Simulation summary

A-type lanthanum oxide, Al_La, total spin moment of 1 μB in the +1 charge state and 0 μB in the 0 charge state by DD-r²SCAN → mass-weighted atomic displacement between the relaxed +1 and 0 charge states 3.58 amu^½ Å, max. atomic displacement, +1/0 0.23 Å
interstitial Te inside the layer in free-standing monolayer 2H-MoTe2 by r²SCAN+rVV10 → q at EF = E_VBM + Eg/2 0.00 e